DFT results

Within HSE06, CdFe<sub>2</sub>O<sub>4</sub> spinel ferrite(311) (terminated by a half-occupied layer of O over Fe, from the bulk band edges) is found to have an E<sub>vac</sub> − E<sub>VBM</sub> of 7.32 eV.

Cl on F's site in rutile MgF2 in P42/mnm (in the growth that favours it most) was studied in r²SCAN with HSE06 band edges, where its defect formation energy of the +3 charge state for E<sub>F</sub> at the valence band edge equals -1.51 eV, its defect formation energy of the +2 charge state for E<sub>F</sub> at the valence band edge equals -1.42 eV, its defect formation energy of the +1 charge state for E<sub>F</sub> at the valence band edge equals -0.32 eV and its defect formation energy of the 0 charge state for E<sub>F</sub> at the valence band edge equals 1.31 eV.

tetragonal CdZn<sub>4</sub>Se<sub>5</sub>(1110) in I-4m2 (terminated by CdZn<sub>4</sub>Se<sub>5</sub> over CdZn<sub>4</sub>Se<sub>5</sub>, from the bulk band edges) was studied in r2SCAN, where its conduction band minimum below the vacuum level equals 4.27 eV.

monoclinic Sr<sub>3</sub>Al<sub>2</sub>Ge<sub>4</sub>(20-1) in C2/m (terminated by a half-occupied layer of Sr over Sr and, on the other side, terminated by a half-occupied layer of Sr over Ge) was studied in r2SCAN, where its surface energy averaged over both terminations equals 0.85 J m-2 and its mean tensile surface stress averaged over in-plane directions equals 0.2 N/m.